{"formula": "YRhGa3Ge (001) surface", "sg": "I4mm, no. 107", "xc": "r2SCAN", "surface energy γ [J/m2]": 0.9}
{"formula": "AgSn2Te3", "sg": "Immm", "case": "(010) surface", "xc": "r²SCAN+rVV10", "surface energy γ [J/m2]": 0.4}
{"formula": "MgNb2O6", "sg": "C2/m, no. 12", "xc": "r2SCAN", "bulk modulus K [GPa]": 115}
{"formula": "ZnGaPS", "sg": "R3m, no. 160", "xc": "HSE06", "total magnetic moment per atom [Bohr magnetons per atom]": 0.0}
{"formula": "ZnInAsSe (001) surface", "sg": "I2_12_12_1, no. 24", "xc": "r2SCAN", "surface energy γ [J/m2]": 0.6}
{"formula": "Mg16SbS15 (100) surface", "sg": "Fmm2, no. 42", "xc": "r2SCAN", "surface energy γ [J/m2]": 0.7}
{"formula": "GeVO(PO4)", "sg": "P-1, no. 2", "xc": "HSE06", "calculated smallest valence-to-conduction band separation at the same k-point [eV]": 3.03, "density ρ [g/cm3]": 3.84, "decomposition energy (negative if stable) [meV/atom]": 35}
{"formula": "zincblende CoO", "case": "neutral O monovacancy", "xc": "r2SCAN", "total magnetic moment change ΔM upon vacancy formation [Bohr magnetons]": 0.00}
{"formula": "CaFe2O4-type SrY2O4 (001) surface", "xc": "r2SCAN", "surface energy γ [J/m2]": 1.0}
{"formula": "Te2Se", "sg": "P3m1, no. 156", "xc": "r²SCAN+D4", "average volume per atom [Å³ per atom]": 30}
{"formula": "GaNbO3", "sg": "C2/m", "xc": "r2SCAN", "energy of the self-trapped hole level above the valence band maximum [eV]": 1.86, "self-trapping energy E_ST of a hole [eV]": 1.03}
{"formula": "Sc4Pd3In", "sg": "R-3m, no. 166", "xc": "r2SCAN", "bulk modulus K [GPa]": 107}
{"formula": "Ba2Ce2O5", "sg": "Pbam, no. 55", "xc": "r2SCAN", "density ρ [g/cm3]": 5.98, "decomposition energy (negative if stable) [meV/atom]": 52, "cohesive energy of the solid [eV per atom]": 6.15}
{"formula": "Co2CrGa", "sg": "Fm-3m", "case": "(331) surface", "xc": "r2SCAN", "work function [eV]": 4.2}
{"formula": "Mg4CdSe5", "sg": "P3m1, no. 156", "xc": "r²SCAN+rVV10", "density ρ [g/cm3]": 3.78, "decomposition energy (negative if stable) [meV/atom]": 17, "cohesive energy of the solid [eV per atom]": 3.52}
{"formula": "Sb8Se3S9", "sg": "P-1, no. 2", "xc": "G0W0 from r²SCAN (with r²SCAN's spin-orbit coupling added)", "lowest direct bandgap relative to the fundamental bandgap (one-shot GW with spin-orbit interaction) [eV]": 0.10}